According to DFT-r2SCAN, Al3 Pd2(10-10) surface in P-3m1 (D513 structure, 18.2 Å slab, relaxed in the 1×1 cell, cut between atomic planes 1.22 Å apart, with Al outermost on one side and Pd and Al on the other, on the side cut with Al outermost, for the Pd atom 2.35 Å below the outermost atom) has an atomic displacement along the outward surface normal from the bulk-truncated position of 0.01 Å, an in-plane displacement from the bulk position of 0.03 Å, a Bader charge of -2.56 e and a shortest palladium-aluminum distance of 2.513 Å. At the DFT-r2SCAN level, Ir3 Ta1(111) surface in Pm-3m (L12 structure, 15.7 Å slab, relaxed in the 1×1 cell, cut between atomic planes 2.25 Å apart, with Ir and Ta outermost on both sides, for the Ta atom 2.11 Å below the outermost atom) shows an atomic displacement along the outward surface normal from the bulk-truncated position of 0.07 Å, an in-plane displacement from the bulk position of 0.00 Å, a Bader charge of 1.81 e and a shortest tantalum-iridium distance of 2.627 Å. At the DFT-PBEsol level, the step along [1-12] on the (110) surface of Rh in Fm-3m (unreconstructed, one layer high, from the vicinal (13 11 -1) surface with terraces 13.1 Å wide, mean over the Rh atoms with 7 neighbours within 3.20 Å) shows an atomic shift from the bulk-truncated position perpendicular to the vicinal plane (positive toward the vacuum) of -0.12 Å, an average relative bond-length change Δd/d_bulk of -2.1 % and a centre of gravity of the occupied d states referenced to the Fermi energy of -2.39 eV. At the DFT-PBEsol level, a kink in the step along [1-10] on the (110) surface of Ir in Fm-3m (unreconstructed, from the vicinal (10 11 -2) surface with kinks 10.8 Å apart and terraces 10.1 Å wide, for the Ir atom with 8 neighbours within 3.25 Å) shows an atomic shift from the bulk-truncated position perpendicular to the vicinal plane (positive toward the vacuum) of -0.08 Å, an average relative bond-length change Δd/d_bulk of -1.5 % and a centre of gravity of the occupied d states referenced to the Fermi energy of -3.08 eV. According to DFT-PBEsol, the open step along [11-2] on the (111) surface of Co in Fm-3m (unreconstructed, one layer high, from the vicinal (243) surface with terraces 7.3 Å wide, for the Co atom with 6 neighbours within 2.94 Å) has an atomic shift from the bulk-truncated position perpendicular to the vicinal plane (positive toward the vacuum) of -0.13 Å, an average relative bond-length change Δd/d_bulk of -2.9 %, a centre of gravity of the occupied d states referenced to the Fermi energy of -2.05 eV and an atomic moment μ_at of 1.88 Bohr magnetons. At the DFT-r2SCAN level, Al2 Mg1 O4(111) surface in Fd-3m (spinel structure, 18.7 Å slab, relaxed in the 1×1 cell, a corrugated cut whose sides interlock by 0.65 Å, with Mg outermost on one side and O on the other, on the side cut with O outermost, for the outermost O atom) (remark: may depend on the slab's thickness) shows an atomic displacement along the outward surface normal from the bulk-truncated position of -0.23 Å, an in-plane displacement from the bulk position of 1.52 Å, a Bader charge of -1.40 e, a shortest oxygen-aluminum distance of 1.706 Å and an atomic moment μ_at of 0.24 Bohr magnetons. According to DFT-r2SCAN, Al3 Ir1(10-10) surface in P63/mmc (Na3As-type structure, 18.5 Å slab, relaxed in the 1×1 cell, a cut that shares one atomic plane's atoms between the two sides, with Al outermost on both sides, for the Al atom 1.24 Å below the outermost atom) has an atomic displacement along the outward surface normal from the bulk-truncated position of -0.07 Å, an in-plane displacement from the bulk position of 0.02 Å, a Bader charge of 1.34 e and a shortest aluminum-iridium distance of 2.57 Å. At the DFT-r2SCAN level, the (01-12) surface of TaN in P-6m2 (WC-type structure, 16.3 Å slab, relaxed in the 1×1 cell, cut between atomic planes 0.42 Å apart, with N outermost on one side and Ta on the other, on the side cut with Ta outermost, for the N atom 0.80 Å below the outermost atom) (remark: r2SCAN probably overstates the clean faces' magnetism) shows an atomic displacement along the outward surface normal from the bulk-truncated position of -0.07 Å, an in-plane displacement from the bulk position of 0.01 Å, a Bader charge of -1.62 e, a shortest nitrogen-tantalum distance of 2.174 Å and an atomic moment μ_at of 0.01 Bohr magnetons.